DFT results

compound	system	functional	remark	core-level Hf 4f7/2 binding energy (from the vacuum level of the adsorbate-free surface, calibrated to one measured line) [eV]
fluorinated monoclinic HfO2(001), with 7.6 bridging F per nm²	surface Hf atom (bonded to 4 O and 2 F, and to Cl of the adsorbate; 1.0 Å below the adsorbate-free surface's top heavy atom; Hf-O 1.93 to 2.24 Å, Hf-F 2.09 to 2.12 Å, Hf-adsorbate Cl 2.97 Å) beside intact adsorbed AlCl3, coverage 0.95 per nm²	PBEsol ΔSCF on r²SCAN+rVV10 geometries	its lab check passed, but had no case like this; one of several forms of this termination; the surface is metastable, as it has a lower form; its calibration, in a metal, may not carry over; less sure for a transition metal in a compound	22.32